{"compound": "(001) lanthanum aluminate surface", "space_group": "C2/c, monoclinic", "system": "11.3 Å thin film", "method": "r²SCAN", "ionization potential [eV]": 5.02}
{"compound": "W2SnS4Se2", "system": "neutral Sn antisite on the Se site (SnSe) (8-fold site) in a sheet, supercell of 27 atoms", "method": "LDA", "remark": "doubtful", "ionization potential [eV]": 5.40}
{"compound": "(001) calcium carbonate surface", "space_group": "P-1, triclinic", "system": "18.7 Å thin film", "method": "GGA-PBEsol", "ionization potential [eV]": 6.02}
{"compound": "(010) ordered Cd0.2Zn0.8Se0.6Te0.4 surface", "space_group": "Imm2, orthorhombic", "system": "8.4 Å thin film", "method": "HSE", "ionization potential [eV]": 5.59}
{"compound": "(001) CaScCuSe3 surface", "space_group": "P21/m, monoclinic", "system": "16.9 Å thin film", "method": "optB88-vdW", "ionization potential [eV]": 5.03}
{"compound": "zinc-blende AlAs", "space_group": "F-43m", "system": "(110) surface, 6.0 Å film", "method": "GGA-PBEsol", "ionization potential [eV]": 5.38, "experiment": "AlAs (F-43m): ionisation energy = 6 eV"}
{"compound": "RhAl3S6", "space_group": "R-3", "system": "(11-20) surface, 6.0 Å film", "method": "GGA-PBEsol", "ionization potential [eV]": 6.10}
{"compound": "Ba2MnB2O6", "space_group": "C2/m", "system": "(100) surface, 12.5 Å film", "method": "GGA-PBEsol", "remark": "not the ground state", "ionization potential [eV]": 2.13}
{"compound": "(010) CdSnHg2Se4 surface", "space_group": "Pmn21, orthorhombic", "system": "15.0 Å thin film", "method": "r²SCAN", "ionization potential [eV]": 4.82}
{"compound": "(11-20) KLaSSe surface", "space_group": "R3m, rhombohedral", "system": "4.3 Å thin film", "method": "r²SCAN", "ionization potential [eV]": 4.99}
{"compound": "RbAgS3", "system": "(001)-cut slab, ~10 Å thick, indexed on the ordered crystal's axes, outermost S replaced by Se", "method": "sX-LDA", "ionization potential [eV]": 5.31}
{"compound": "(010) Ga2AlP2Sb surface", "space_group": "Cm, monoclinic", "system": "6.0 Å thin film", "method": "r²SCAN", "ionization potential [eV]": 5.42}
{"compound": "(101) ordered PbSe0.5Te0.5 surface", "space_group": "P4/nmm, tetragonal", "system": "8.4 Å thin film", "method": "vdW-DF-cx", "ionization potential [eV]": 4.43}
{"compound": "(11-20) LiDySe2 surface", "space_group": "R-3m, rhombohedral", "system": "4.0 Å thin film", "method": "GGA-PBEsol", "ionization potential [eV]": 4.95}
{"compound": "(100) FeCoHfSi2 surface", "space_group": "I-4m2, tetragonal", "system": "3.8 Å thin film", "method": "HISS", "ionization potential [eV]": 4.57}
{"compound": "Pb3Sn2Se2Te3", "space_group": "C2/m", "system": "(100) surface, 12.7 Å film", "method": "HSE12", "ionization potential [eV]": 4.59}
{"compound": "CaMnCl6", "system": "neutral Mn antisite on the Cl site (MnCl) in a sheet, supercell of 32 atoms", "method": "GGA-PBEsol", "remark": "doubtful: a label or description may not fit the structure that was computed", "ionization potential [eV]": 6.36}
{"compound": "MgF2", "system": "(110) film, about 10 Å thick, with H for the outermost F", "method": "HISS", "ionization potential [eV]": 7.11}
{"compound": "Al3As2Sb", "space_group": "P63mc", "system": "(10-10) surface, 10.7 Å film", "method": "HLE16", "ionization potential [eV]": 6.00}
{"compound": "(100) ordered Sn0.25Si0.75 surface", "space_group": "Pmmn, orthorhombic", "system": "H-terminated 8.1 Å slab", "method": "GGA-PBEsol", "ionization potential [eV]": 4.72}
{"compound": "(001) YIrO4 surface", "space_group": "P21/c, monoclinic", "system": "7.2 Å thin film", "method": "GGA-PBEsol", "ionization potential [eV]": 4.91}
{"compound": "(110) cesium iodate surface", "space_group": "Pmn21, orthorhombic", "system": "15.0 Å thin film", "method": "HSE12s", "ionization potential [eV]": 6.71}
{"compound": "(110) Fe2HfF8 surface", "space_group": "I-42m, tetragonal", "system": "10.4 Å thin film", "method": "HSE", "ionization potential [eV]": 7.16}
{"compound": "CsCuSe", "space_group": "Cmcm", "system": "(100) surface, 5.4 Å film", "method": "HSE", "ionization potential [eV]": 2.91}